t-ZrO2:Sc (P42/nmc) with 12.5% Sc on the cation sublattice and 3.12% charge-compensating V_O on the O sublattice, clamped to the polar phase's (111) plane at -2% biaxial strain, in its own lowest orientation, one quasi-random Zr28Sc4O62 cell by LDA (remark: the same calculation in r2SCAN+rVV10 missed its lab check) -> energy relative to the antipolar Pbca film -51.6 meV per formula unit
t-ZrO2:Al (P42/nmc) with 12.5% Al on the cation sublattice and 3.12% charge-compensating V_O on the O sublattice, clamped to the polar phase's (111) plane at -2% biaxial strain, in its own lowest orientation, one quasi-random Zr28Al4O62 cell by HSE06 on r2SCAN+rVV10 geometries (remark: the same calculation in r2SCAN+rVV10 missed its lab check; the tetragonal cell is distorted, and is tetragonal only on average) -> energy relative to the antipolar Pbca film -92.1 meV per formula unit